cubic yttrium oxide, complex formed by H at an interstitial site and the O self-interstitial, charge 0, spin 1/2, about C1 symmetry, nucleus: Y with 6 O at 2.25 to 2.30 Å, 4.18 Å from the atom with the most spin by HSE (remark: this charge is never the stable one; the isotropic part lacks core polarization) -> ⁸⁹Y hyperfine A-tensor eigenvalue of smallest magnitude -2.42 MHz, yttrium-89 principal hyperfine coupling of intermediate magnitude -2.45 MHz, ⁸⁹Y hyperfine A-tensor eigenvalue of largest magnitude -7.57 MHz